Computed values

| compound | symmetry | case | theory | remark | effective mass of electrons [m_e] | experimental value |
|---|---|---|---|---|---|---|
| GaAlS2Se | #36 | +1.6% biaxial strain in the (010) plane | vdW-DF-cx | - | 0.43 | - |
| SbCl5 | #14 | at 4 GPa | rVV10 | doubtful: two programs disagree under rVV10 | 0.59 | - |
| GeH3Cl | #36 | -1% biaxial strain in the (001) plane | rVV10 | - | 0.50 | - |
| Ga2In2P3As | #6 | - | PBEsol | doubtful: the gap is so narrow that the bands may be inverted | 0.05 | - |
| Nb3Bi4LiO14 | #15 | +4.5% shear strain between [001] and [010] | LDA | - | 1.21 | - |
| delafossite CuLaO2 | #166 | +1.6% biaxial strain in the (10-10) plane | r2SCAN | - | 0.78 | - |
| C5FeO5 | #15 | +2% biaxial strain in the (001) plane, other dimensions held | LDA | - | 5.16 | - |
| WTeO6 | #143 | - | r2SCAN | - | 0.74 | - |
| CuAlS2 | #166 | on the lattice of ScCuS2 | HSE06 | - | 0.39 | unstrained CuAlS2 (I-42d): electron mass 0.12 m_e (single crystal, exciton reflectivity analysis) |
| NaIn2Br3 | C2/c | C2 order with 56% unlike pairs | LDA | - | 0.39 | - |
| AlBN2 | #156 | - | LAK | doubtful | 0.50 | - |
| Nb2Re2S7Te | Pm | +1.5% uniaxial strain along [010] | r2SCAN+rVV10 | - | 2.38 | - |
| ScSeF | P63mc | - | HSE12 | - | 1.29 | - |
| In4Pb3O9 | #155 | on the lattice of Ba3In4O9 | PBEsol | - | 0.73 | - |
| Zn8S6TeSe | #6 | - | LDA | - | 0.14 | - |
| Pb2CdSnS4 | R3m | - | PBEsol | doubtful | 0.16 | - |
| WBi2O6 | #41 | -4.5% biaxial strain in the (001) plane | r2SCAN | doubtful | 1.23 | - |
| Al2Ga2P3Sb | #160 | - | r2SCAN | - | 0.19 | - |
| CSe2 | #136 | at 2 GPa | HLE17 | doubtful | 1.21 | - |
| AlAgMgSe3 | #8 | -1% uniaxial strain along [010] | MS0 | - | 0.19 | - |
| C10H22MgN4O16P4 | #2 | at 8 GPa | rVV10 | doubtful | 6.12 | - |
| MoSrO4 | #88 | at 16 GPa | GLLB-SC | doubtful | 3.95 | - |
| C2H12N12O4 | #15 | at 3 GPa | TASK | - | 7.90 | - |
| Al2CuS3I | #8 | - | PBEsol | doubtful | 0.49 | - |